Calculated properties

* B1 HfC: LDA (remark: without LO-TO splitting) highest zone-center phonon frequency 457 cm⁻¹
* CaPd₂P₂ (I4/mmm): r²SCAN (remark: without LO-TO splitting) highest zone-center phonon frequency 455 cm⁻¹
* GaBNP (P-6m2), +0.5% biaxial strain in the (0001) plane: PBE+D3(BJ) (remark: without LO-TO splitting) highest zone-center phonon frequency 947 cm⁻¹
* AgAuSn (I4/mmm): PBEsol (remark: without LO-TO splitting) highest zone-center phonon frequency 149 cm⁻¹
* rutile-type NiF₂, (001) in-plane biaxial strain of +3%, no out-of-plane cell relaxation: PBEsol (remark: doubtful; without LO-TO splitting) highest zone-center phonon frequency 369 cm⁻¹
* InGa₂BSb₄ (Pmm2): PET-OMat-S (machine-learned potential) (remark: without LO-TO splitting) highest zone-center phonon frequency 450 cm⁻¹
* BaSr₂Nb₃O₉ (P3̄m1): AM05 (remark: without LO-TO splitting) highest zone-center phonon frequency 681 cm⁻¹
* ScGa₂AlN₄ (Pm): PET-OMAD-S (machine-learned potential) (remark: without LO-TO splitting) highest zone-center phonon frequency 698 cm⁻¹
* ordered Sc₀.₈Al₀.₂N (I4/mmm): SevenNet-0 (machine-learned potential) (remark: without LO-TO splitting) highest zone-center phonon frequency 731 cm⁻¹
* In₃GaN₃As (P3m1): GFN1-xTB (tight binding) (remark: without LO-TO splitting) highest zone-center phonon frequency 450 cm⁻¹
* ordered HgSe₀.₂Te₀.₈ (I4/mmm): PET-OMAD-S (machine-learned potential) (remark: without LO-TO splitting) highest zone-center phonon frequency 139 cm⁻¹
* rocksalt YSb (Fm3̄m): PBEsol (remark: without LO-TO splitting) highest zone-center phonon frequency 170 cm⁻¹
* cubic perovskite CsCdCl₃: PET-OMAD-S (machine-learned potential) (remark: without LO-TO splitting) highest zone-center phonon frequency 234 cm⁻¹
* WMoS2Se2 (P-6m2): r2SCAN+D3(BJ)-ATM (remark: without LO-TO splitting) highest zone-center phonon frequency 429 cm⁻¹
* PbSnSe3 (R3m): LDA (remark: without LO-TO splitting) highest zone-center phonon frequency 213 cm⁻¹
* BiGaS₃ (P2₁/m): PET-OMat-S (machine-learned potential) (remark: without LO-TO splitting) highest zone-center phonon frequency 397 cm⁻¹
* BaSrTiSnO₆ (Pmmm), 7.5 GPa: PET-OMat-S+D3(BJ) (machine-learned potential) (remark: without LO-TO splitting) highest zone-center phonon frequency 803 cm⁻¹
* cubic CsPbF₃, uniaxially strained by +0.5% along [001]: PBEsol (remark: without LO-TO splitting) highest zone-center phonon frequency 162 cm⁻¹
* Ag₂Au₂OSe (Amm2): SevenNet-0 (machine-learned potential) (remark: without LO-TO splitting) highest zone-center phonon frequency 487 cm⁻¹
* NbTe₂, isolated sheet: PBEsol (remark: without LO-TO splitting) highest zone-center phonon frequency 255 cm⁻¹
* Ga2TeSe (R3m), -2.4% biaxial strain in the (0001) plane: r2SCAN+D3(BJ) (remark: without LO-TO splitting) highest zone-center phonon frequency 306 cm⁻¹
* MoS₂, isolated sheet, biaxially strained in plane by -0.8%: REBO (force field) (remark: without LO-TO splitting) highest zone-center phonon frequency 504 cm⁻¹
* SnSiO4 (Cmmm): rigid-ion Morse (force field) (remark: without LO-TO splitting) highest zone-center phonon frequency 939 cm⁻¹
* AlIn2GaO6 (R3): MACE-MPA-0 (machine-learned potential) (remark: without LO-TO splitting) highest zone-center phonon frequency 629 cm⁻¹
* Ge₃C (P3m1): GFN1-xTB (tight binding) (remark: without LO-TO splitting) highest zone-center phonon frequency 500 cm⁻¹
* TiSi2C2Sn (P3m1): MACE-MPA-0 (machine-learned potential) (remark: without LO-TO splitting) highest zone-center phonon frequency 753 cm⁻¹
* Li₂InScO₄ (P3̄m1): PBEsol (remark: without LO-TO splitting) highest zone-center phonon frequency 911 cm⁻¹
* Pb₃S₂Se (I4/mmm), (001) plane strained biaxially by +2.4%: PBE (remark: without LO-TO splitting) highest zone-center phonon frequency 189 cm⁻¹
* Ca₂TiSiO₆ (P4/mmm): SevenNet-l3i5+D3(BJ) (machine-learned potential) (remark: without LO-TO splitting) highest zone-center phonon frequency 860 cm⁻¹
* RbCdBr₃ (P6₃/mmc): PBEsol (remark: without LO-TO splitting) highest zone-center phonon frequency 186 cm⁻¹
* Mg₂MnZnO₄ (P4mm): SevenNet-l3i5 (machine-learned potential) (remark: not the ground state; without LO-TO splitting) highest zone-center phonon frequency 502 cm⁻¹
* ordered Cd₀.₈Mg₀.₂Te (R3m): PET-MAD-S 1.6 (machine-learned potential) (remark: without LO-TO splitting) highest zone-center phonon frequency 271 cm⁻¹